DFT results

Calculations on orthorhombic ordered MnP$_{0.5}$As$_{0.5}$ (space group Pmn2$_{1}$) (-3% (001) biaxial strain) with DFT (PBEsol) yield a magnetic moment of 0.69 μ_B/atom.
With DFT (PBE), we obtain for trigonal NiCu (space group P$\bar{3}$m1) (at the lattice parameters of NiPt) a magnetic moment of 0.27 μ_B/atom.